Computed values

| crystal | symmetry | system | theory | remark | result |
|---|---|---|---|---|---|
| hexagonal La2O3 | P-3m1 | Bi on La's site, net spin 1 μB at charge +1 and 0 μB at charge 0 | r²SCAN | one charge is never the lowest (negative U); such energies were too low in their lab check | vertical emission energy for radiative electron capture at charge state +1 3.15 eV |
| Ga interstitial in a-Al₃O₃N | - | +1 charge state, Fermi level at the middle of the gap, averaged over supercells using the most stable site in each | PBEsol on r2SCAN geometries | not checked against measurements; a learned potential made the glass | incorporation energy with respect to bulk Ga 0.96 eV; solution energy referenced to the isolated Ga atom -2.11 eV |
| 4H-SiC | - | vanadium substituting for Si complexed with F at an interstitial site, 4H polytype, charge +1, spin 1/2, on the quasi-cubic site of Si, about C1 symmetry, nucleus: V with 1 F at 1.85 Å, 4 C at 1.91 to 2.14 Å and 3 Si at 2.52 to 2.57 Å, part of the defect and with the most spin | PBEsol on HSE06 geometries | - | spin density integrated over the atom's Voronoi cell 0.800 electrons |
| gas-phase formation of Pt(SiCl₃)Cl(CO)₂ and HCl from PtCl₂(CO)₂ and SiHCl₃ by silylation | - | - | ωB97X-D3(BJ) | - | singlet TS entropy with respect to the isolated reactants (step 1 of 2, 298 K, 1 bar) -173.4 J/(mol K); ΔZPE‡ relative to separated reactants (singlet path, step 1 of 2) -0.9 kJ/mol |
| W | Im3̄m | ordered alloy with osmium at a site fraction x = 1/16 on the tungsten sublattice, W₁₅Os cell in Pm-3m, no net charge, uniaxial-stress tension in [100], other stress components zero | r²SCAN | - | transverse strain ε_[010] under an applied tensile strain of 1% -0.3 %; transverse strain ε_[010] under an applied tensile strain of 2.5% -0.7 %; transverse strain ε_[010] under an applied tensile strain of 5% -1.4 %; transverse strain ε_[010] under an applied tensile strain of 7.5% -2.1 %; transverse strain ε_[010] under an applied tensile strain of 10% -2.9 %; transverse strain ε_[010] under an applied tensile strain of 12.5% -3.7 % |
| CHOH adsorbed on the Ru(101̄5) surface with 1.8 preadsorbed acetylacetonate ligands per nm² | - | 1.69 nm² cell, acac: acetylacetonate | rev-vdW-DF2 | this method missed its lab check on clean surfaces; the clean surface's cell may differ in width | adsorption energy relative to that on the clean surface (positive = destabilized) -0.05 eV |
| Cl-covered Ge(110) | - | neutral Te atom on Ge's site, 1.36 nm² slab cell | RPBE//r2SCAN+rVV10 | r2SCAN+rVV10 missed its lab check; includes the strain of a crowded layer; the dopant has lost some of that site's bonds | segregation energy, 6th atomic layer → 2nd atomic layer (negative = favourable) -1.53 eV |
| aqueous-phase reaction of HF₂⁻ with Si(SiH₃)F₂-SiH₃ (Si cluster model) that breaks the Si-Si bond | - | with 6 extra explicit water molecules and 1 M etchant, via an associative route | PBE0-D3(BJ)/SMD//B3LYP-D4 | this method missed its lab check | Gibbs free energy of the reactant complex relative to the separated reactants at 25 °C 25.0 kJ/mol; activation free energy from the separated reactants to the first transition state (Si–F bond formation) at 25 °C 34.0 kJ/mol; Gibbs energy change from the separated reactants to the first intermediate (adduct) at 25 °C 4.6 kJ/mol; ΔG_TS2 (Si-F bond forming + H transfer, T = 25 °C, relative to the free reactants) 41.3 kJ/mol; ΔG(separated reactants → adduct Int2) at 25 °C 17.2 kJ/mol; free energy of the third intermediate, with the bond cleaved and a new group attached to the centre, with respect to the isolated reactants at 25 °C 34.8 kJ/mol |
| zincblende GaAs | F4̄3m | Ga on the As site complexed with Si substituting for As, charge -1, Cs symmetry, local vibrational mode: the 2nd highest of 3 | RPBE at r2SCAN's lattice | the structure may be metastable in r2SCAN | harmonic vibrational frequency (64-site supercell, single k-point) 375 cm⁻¹ |
| monoclinic HfO₂ | - | Os substituting for Hf, charge +1, spin 3/2, about C1 symmetry, nucleus: O with 1 Os at 2.05 Å and 3 Hf at 2.18 to 2.33 Å, 2.05 Å from the atom with the most spin | HSE | - | local p-channel spin population (PAW-sphere projection) 0.051 electrons |
| clean m-ZrO₂(1̄11) | - | C atom (in C12H29N3Ta; bonded to 3 H and C; C-C 1.53 Å) of reacted Ta(NtBu)(NEt2)3 (split into C12H29N3Ta (on O and Zr) and C4H10N (on Zr)), at a coverage of 0.56/nm² | r2SCAN ΔSCF on r2SCAN+rVV10 geometries | not checked against measurements; other products may be lower | core-level C 1s binding-energy shift (relative to C bonded to 3 H and C in gaseous Ta(NtBu)(NEt2)3, C-C 1.53 Å) -0.11 eV; initial-state part of the C 1s shift (relative to C bonded to 3 H and C in gaseous Ta(NtBu)(NEt2)3, C-C 1.53 Å) 0.79 eV; final-state (screening) part of the C 1s shift (relative to C bonded to 3 H and C in gaseous Ta(NtBu)(NEt2)3, C-C 1.53 Å) -0.90 eV |
| SiO₂ (amorphous, OH coverage 4.1 nm⁻²) | - | reaction (O)2Zr(NMe2)2* + H2O → (O)2Zr(NMe2)(OH)* + HNMe2 (co-reactant's ligand exchange; following O-H* + Zr(NMe2)4 → O-Zr(NMe2)3* + HNMe2 and then O-H* + O-Zr(NMe2)3* → (O)2Zr(NMe2)2* + HNMe2; the grafted Zr is bonded to two O and one OH of the surface), periodic cell with a 1.45 nm² cross section | transition-state theory on rev-vdW-DF2//r2SCAN+rVV10 | r2SCAN+rVV10 missed its lab check on barriers; a barrierless path may exist; one patch of a glass that a learned potential made | lg(r/s⁻¹) per vacant site for reaction from the gas phase at 300 °C and 1 Torr 5.0; lg(r/s⁻¹) per vacant site for reaction from the gas phase at 400 °C and 1 Torr 4.5; log10 of the first-order rate constant in s⁻¹ for barrier crossing from the adsorbed state at 100 °C 8.6; log10 of the first-order rate constant in s⁻¹ for barrier crossing from the adsorbed state at 200 °C 9.5; log10 of the first-order rate constant in s⁻¹ for barrier crossing from the adsorbed state at 300 °C 10.1; log10 of the first-order rate constant in s⁻¹ for barrier crossing from the adsorbed state at 400 °C 10.5 |
| Au(100) + 8.9 H/nm² (adsorbed on the bare surface) | - | removal of one surface atom as Au(g), lateral cell area of 1.34 nm² | rev-vdW-DF2//r2SCAN+rVV10 | not checked against measurements; an upper bound | energy required for removal at the least strongly held site found, any ligands being taken from the surface 3.82 eV |
| a-InGaZnO₄ terminated by OH at an areal density of 6.9 nm⁻² | - | band of the Ga-O stretch of O bonded to Ga and Si (mixed with the Si-O stretch of O bonded to Ga and Si; one mode per cell) at the reacting site before the step O-SiH3* + H2O → O-SiH2(OH)* + H2 (earlier: SiH3(NiPr2) binds at O-H and loses NiPr2 as HNiPr2), lateral cell size 1.2 nm² | r2SCAN+rVV10 | not checked against measurements; one small patch, and a learned potential made the glass | IIR per cell (E ⊥ surface) 5.2 km/mol |
| interstitial hydrogen near the interface between HfSiO₄ and Si(001) | - | HfSiO₄/Si(001) interface 1 (upper Si face), 0.2 Å into the a-HfSiO₄, bound to 1 Si in the +1 charge state and 1 Si in the -1 state | HSE | one site in one model; a metastable level; its rebonding leaves an atom further out short of a bond; its depth differs with its charge; this method missed its lab check | thermodynamic charge-state transition energy (0/-1) from the top of the silicon valence band 0.44 eV; depth of the (0/-1) transition level below the Si conduction band edge 0.68 eV; (0/-1) charge transition level above the VBM of amorphous HfSiO₄ 3.20 eV; conduction band minimum of amorphous HfSiO₄ minus the (0/-1) charge transition level 2.70 eV |
| Cu on Ga's site near the interface of amorphous Al2O3 on amorphous InGa3Zn2O8 | - | 0.4 Å into the amorphous InGa3Zn2O8 from interface 1, at a site bonded to 4 O | r²SCAN | one site in one model; one charge is only metastable; the glass itself may hold the carrier; not converged with the cell's size | (-1/-2) charge transition level above the VBM of amorphous InGa₃Zn₂O₈ 1.83 eV |
| gaseous MoCl5(NiPr2) | - | name: pentachloro(diisopropylamido)molybdenum | G0W0@ωB97X-D3(BJ)//ωB97X-D3(BJ) | not checked against measurements; spin-contaminated | ionisation energy of occupied level 37, counted from the highest, degenerate levels grouped 25.7 eV; ionisation energy of occupied level 38, counted from the highest, degenerate levels grouped 28.5 eV; ionisation energy of occupied level 39, counted from the highest, degenerate levels grouped 29.3 eV |
| bare InP(110) | - | band of the symmetric Si-C stretch of CH3 bonded to Si (one mode per cell) at the reacting site after the step SiMe3(NMe2) → SiMe3* + NMe2*, 1.5 nm² cell | GGA-PBEsol | the product may have lower forms | ω_harm 615 cm⁻¹ |
| shorted FeCAP made of (001)-oriented Pca21 HfO₂ and (111)-oriented, titanium-terminated TiN electrodes | - | 8 cation planes thick, rock-salt TiN strained to fit the film, abrupt single-domain model, polarization counted from cubic fluorite, with 1/2 O removed and 1/2 F added for each outermost cation at its top interface, polarized away from the top interface | RPBE on r2SCAN+rVV10 geometries | not checked against measurements | out-of-plane electric field in the film (negative when opposite to the polarization) -0.1 MV/cm |
| gas-phase protolytic release of EtCpH from (EtCp)Rh(CO)2 by HBr, leaving RhBr(CO)₂ | - | EtCpH: 1-ethylcyclopentadiene | ωB97M-V//ωB97X-D3(BJ) | - | transmission coefficient κ (Eckart tunneling, highest TS, 100 °C) 1; transmission coefficient κ (Eckart tunneling, highest TS, 200 °C) 1; transmission coefficient κ (Eckart tunneling, highest TS, 300 °C) 1; transmission coefficient κ (Eckart tunneling, highest TS, 400 °C) 1 |
| a single In adatom on monolayer 1T-SnS2 | - | - | transition-state theory on r2SCAN+rVV10 | this method missed its lab check on barriers; may depend on the cell and k-mesh | Γ_hop per path in the easiest direction at 25 °C 8.6e+09 s⁻¹; Γ_hop per path in the easiest direction at 100 °C 2.3e+10 s⁻¹ |
| wurtzite AlN with Ca on 16.7% of the cation sites and Zr on 16.7% of the cation sites | - | (0001) film at -3% biaxial strain, one quasi-random Al32Ca8Zr8N48 cell, uniform polarization reversal through the layered hexagonal structure | GGA-PBEsol | not checked against measurements; the saddle didn't fully converge | ferroelectric switching barrier 421.8 meV per formula unit |
| gaseous BaI2 | - | name: barium diiodide | G0W0@ωB97X-D3(BJ)//ωB97X-D3(BJ) | not checked against measurements | ionisation energy of occupied level 2, counted from the highest, degenerate levels grouped 9.3 eV; ionisation energy of occupied level 3, counted from the highest, degenerate levels grouped 9.8 eV; ionisation energy of occupied level 4, counted from the highest, degenerate levels grouped 19.4 eV |
| amorphous In-Ga-Zn-O (In:Ga:Zn = 1:2:1) | - | Ga atom (bonded to 4 O at 1.83 to 1.88 Å) (the lower in coupling of 2 such), pristine, quenched model 6 | LAK on r2SCAN geometries | such values missed their lab check; a learned potential made the glass | gallium-71 quadrupolar coupling C_Q -9.6 MHz |
| cubic Y₂O₃ | Ia3̄ | Zr substituting for Y complexed with an O vacancy, charge 0, spin 1/2, on the Y site with 6 O at a mean 2.28 Å, about C1 symmetry, nucleus: Y with 5 O at 2.23 to 2.32 Å, 4.3 Å from the atom with the most spin | DD-PBE0 on HSE06 geometries | the isotropic part lacks core polarization | ⁸⁹Y isotropic hyperfine coupling constant -35.2 MHz; axial component b of the ⁸⁹Y hyperfine tensor (where A∥ = a + 2b) -3.82 MHz |
| zincblende ZnS | F4̄3m | Ag substituting for Zn complexed with a Zn vacancy, most favourable atomic arrangement for each defect charge | HSEsol | not checked against measurements | relaxation volume in charge state -1 with the Fermi level at the valence band maximum 1.4 Å³; Ω_rel for q = -1 with EF at the conduction-band minimum -7.9 Å³; minimum dE_f/dε over defect orientations for biaxial tensile strain in the (001) plane, q = -1, EF at the VBM -39 meV/%; maximum dE_f/dε over defect orientations for biaxial tensile strain in the (001) plane, q = -1, EF at the VBM 62 meV/%; dE_f/dε for uniaxial stress ∥ [110] (ε > 0 in tension, q = -1, EF = E_VBM, min. over orientations) -33 meV/%; maximum strain derivative of the defect formation energy over orientations, uniaxial tension along [110], charge state -1, Fermi level at the VBM 72 meV/% |
| HNMe2 adsorbed on bare GaSb(110) | - | coverage 0.63 per nm², intact | r2SCAN+rVV10 | this method missed its lab check | adsorption energy (negative if bound) -1.40 eV |
| amorphous ternary oxide containing indium and zinc in a mole ratio of 5 to 1 | - | Zn atom (neighbours O at 1.95, 2.00 and 2.07 Å; H at 1.65 Å; nearest metal In at 3.10 Å; 1.65 Å from the defect) at an O vacancy holding two H (charge 0; as two H on metals; the missing O was bonded to 2 In and 1 Zn; nearest metals Zn at 2.0 Å, In at 2.2 Å, In at 2.5 Å, Zn at 2.7 Å and In at 3.5 Å) | r2SCAN ΔSCF | not checked against measurements; a learned potential made the glass; includes a lasting rearrangement of the glass | ΔEB(Zn 2p) with respect to the pristine-film Zn average 0.25 eV |
| one N2 molecule on free-standing graphene with a divacancy | - | - | rev-vdW-DF2 on r2SCAN+rVV10 geometries | r2SCAN+rVV10 missed its lab check on the few such cases measured; bonds of the sheet break open; the gas bonds to the opening on its way, and may stay there; the molecule splits and forms again on the way; the molecule can also react with the sheet; partly strain, at r2SCAN+rVV10's lattice constant | ETS − E_sheet − E_gas for permeation 3.03 eV; energy difference between the permeation transition state and the physisorbed state 3.15 eV |
| homogeneous gas reaction in which IrCl(CO)₃ and SiH(CH₃)₃ swap ligands to yield IrH(CO)₃ and SiCl(CH₃)₃ | - | - | PBE0-D3(BJ)//ωB97X-D3(BJ) | not checked against measurements | relative enthalpy ΔH of the singlet TS in step 1 of 2 at 298 K (separated reactants as zero) 12.7 kJ/mol |
| the gas-phase oxygen transfer RuH2(PF3)3 + N2O → RuH2(O)(PF3)3 + N2 | - | - | transition-state theory with Eckart tunneling on ωB97M-V//ωB97X-D3(BJ) | this method missed its lab check on rates; needs a change of spin, so may be far slower; a far lower saddle may exist | common logarithm of the limiting high-pressure second-order rate constant in cm³/(molecule·s) at 100 °C via the singlet pathway -29.4; common logarithm of the limiting high-pressure second-order rate constant in cm³/(molecule·s) at 200 °C via the singlet pathway -26.0; common logarithm of the limiting high-pressure second-order rate constant in cm³/(molecule·s) at 300 °C via the singlet pathway -23.7; common logarithm of the limiting high-pressure second-order rate constant in cm³/(molecule·s) at 400 °C via the singlet pathway -22.0 |
| amorphous In-Ga-Zn oxide (In:Ga:Zn = 1:4:1) | - | O atom (bonded to 2 Ga and 2 Zn at 1.93 to 2.15 Å), defect-free, quenched sample 5 | LAK on r2SCAN geometries | such values missed their lab check; a learned potential made the glass | ¹⁷O quadrupole coupling constant (C_Q) -2.00 MHz |